Simulation summary

crystal & case & functional & remark & result \\
\hline
aqueous cleavage of the Si-O bond of SiH3-OSiH3 (a cluster model of hydrogen silsesquioxane) by water (helped by H3PO4) & 3 additional explicit water molecules, 1 M etchant, direct pathway without adduct formation & ωB97M-V/SMD//B3LYP-D4 & this method missed its lab check & free energy of the pre-reaction complex with respect to the isolated reactants at 25 °C 29.8 kJ mol⁻¹; Gibbs free energy of the transition state (Si–O formation, Si–O cleavage and 3 H transfers) relative to the separated reactants at 25 °C 76.9 kJ mol⁻¹; relative Gibbs energy of the post-reaction complex (25 °C, separated reactants as zero) 35.3 kJ mol⁻¹ \\
acidic Ge–O hydrolysis (cluster: Ge(OH)$_3$-OGeH$_3$, model for: GeO$_2$, etchant: aq. H$_3$O⁺) & 1 M etchant, 3 more waters treated explicitly, associative channel & ωB97M-V/SMD//B3LYP-D4 & this method missed its lab check; probably too high, as the hydronium must stay beside the bond & free energy of the pre-reaction complex with respect to the isolated reactants at 25 °C 33.1 kJ mol⁻¹; relative Gibbs energy of TS1 (Ge-O bond forming and H transfer, 25 °C, separated reactants taken as zero) 37.8 kJ mol⁻¹; Gibbs free energy change for forming the intermediate adduct from the separated reactants at 25 °C 33.6 kJ mol⁻¹; ΔG$_{TS2}$ (Ge-O breaking + 2 H transfers, T = 25 °C, relative to the free reactants) 54.0 kJ mol⁻¹; relative Gibbs energy of the post-reaction complex (25 °C, separated reactants as zero) 35.2 kJ mol⁻¹ \\
aqueous-phase HCl attack that cleaves the Sn–O bond of the Sn-silicate model cluster Sn(OH)$_3$-OSi(OH)$_3$ & 3 more waters included explicitly, 1 mol dm⁻³ etchant with its components already associated, metal first takes up the new ligand & ωB97M-V/C-PCM//B3LYP-D4 & this method missed its lab check; includes the metal's uptake of water; the metal may hold too few waters; forms with a further bridge, which can be much lower, were left out & free energy of the pre-reaction complex with respect to the isolated reactants at 25 °C -77.1 kJ mol⁻¹; ΔG‡(TS1) vs. separated reactants (Sn–Cl formation, 25 °C) -39.2 kJ mol⁻¹; Gibbs energy change at 25 °C from the separated reactants to the first intermediate (bond uncleaved, metal bearing a new group other than water) -102.6 kJ mol⁻¹; G(TS2, 2 H transfers) − G(separated reactants) at 25 °C -61.0 kJ mol⁻¹; free energy of intermediate 2, with the bond unbroken and a new non-aqua ligand on the metal centre, relative to the isolated reactants at 25 °C -68.6 kJ mol⁻¹; G(TS3, Sn-O breaking) − ΣG(isolated reactants) at 25 °C -44.5 kJ mol⁻¹ \\
aqueous cleavage of the Si-N bond of Si(OH)2-NH in the ring Si(OH)2NH(SiH2NH)3 (a cluster model of silicon nitride) by F⁻ & 1 M etchant, 3 more waters treated explicitly, associative channel & ωB97M-V/SMD//B3LYP-D4 & this method missed its lab check & free energy of the pre-reaction complex with respect to the isolated reactants at 25 °C 22.0 kJ mol⁻¹; ΔG‡(TS1) vs. separated reactants (Si–F formation, 25 °C) 30.4 kJ mol⁻¹; free energy of intermediate 1 (adduct) at 25 °C with respect to the separated reactants 24.4 kJ mol⁻¹; G(TS2) − G(separated reactants) for H transfer at 25 °C 75.2 kJ mol⁻¹; second-intermediate free energy referenced to the free reactants (adduct, 25 °C) 74.1 kJ mol⁻¹; G$_{rel}$ of the 3rd intermediate (adduct, T = 25 °C, zero at isolated reactants) 70.9 kJ mol⁻¹ \\